First-principles data

r2SCAN gives LaYIr2Al (space group Imm2) an EFG Vzz (Ir) of -35.5 ×10²¹ V/m², an electric field gradient asymmetry η at the iridium nucleus of 0.89, a magnitude of CQ(Ir) of 700 MHz and a maximum iridium nuclear quadrupole resonance (NQR) frequency of 394 MHz.

r2SCAN predicts that CsIr2As2 (space group I4/mmm) has an EFG Vzz (Ir) of 11.4 ×10²¹ V/m² and an electric field gradient asymmetry η at the iridium nucleus of 0.00.

r2SCAN gives La2MgPt6B (space group R-3m) an EFG Vzz (Pt) of -24.0 ×10²¹ V/m² and an electric field gradient asymmetry η at the platinum nucleus of 0.20.

r2SCAN predicts that Mg4Pt2Ag3 (space group C2/m) has an EFG Vzz (Pt) of -7.28 ×10²¹ V/m² and an electric field gradient asymmetry η at the platinum nucleus of 0.13.

r2SCAN gives PrPt (space group Pnma) an EFG Vzz (Pt) of -16.3 ×10²¹ V/m² and an electric field gradient asymmetry η at the platinum nucleus of 0.91.

r2SCAN predicts that AcMg2Au (space group Cmcm) has an EFG Vzz (Au) of 26.8 ×10²¹ V/m², an electric field gradient asymmetry η at the gold nucleus of 0.18, a magnitude of CQ(Au) of 354 MHz and a maximum gold nuclear quadrupole resonance (NQR) frequency of 178 MHz.

r2SCAN predicts that PtCu2Au2 (space group Cmmm) has an EFG Vzz (Au) of -4.28 ×10²¹ V/m², an electric field gradient asymmetry η at the gold nucleus of 0.68, a magnitude of CQ(Au) of 56.6 MHz and a maximum gold nuclear quadrupole resonance (NQR) frequency of 30.4 MHz.

r2SCAN+rVV10 gives Rb2Pt2Cd (space group R-3m) an EFG Vzz (Pt) of 18.8 ×10²¹ V/m² and an electric field gradient asymmetry η at the platinum nucleus of 0.00.

r2SCAN+rVV10 predicts that FrNaHgSe2 (space group Cmme) has an EFG Vzz (Hg) of -70.1 ×10²¹ V/m², an electric field gradient asymmetry η at the mercury nucleus of 0.11, a magnitude of CQ(Hg) of 656 MHz and a maximum mercury nuclear quadrupole resonance (NQR) frequency of 329 MHz.

r2SCAN gives Hf2Ni2Ir (space group P4/mbm) an EFG Vzz (Ir) of 19.8 ×10²¹ V/m², an electric field gradient asymmetry η at the iridium nucleus of 0.00, a magnitude of CQ(Ir) of 391 MHz and a maximum iridium nuclear quadrupole resonance (NQR) frequency of 195 MHz.

r2SCAN gives IrCu5Ga2 (space group Pbam) an EFG Vzz (Ir) of -13.0 ×10²¹ V/m², an electric field gradient asymmetry η at the iridium nucleus of 0.97, a magnitude of CQ(Ir) of 256 MHz and a maximum iridium nuclear quadrupole resonance (NQR) frequency of 147 MHz.

r2SCAN gives La2IrAl3 (space group R-3m) an EFG Vzz (Ir) of 5.35 ×10²¹ V/m² and an electric field gradient asymmetry η at the iridium nucleus of 0.00.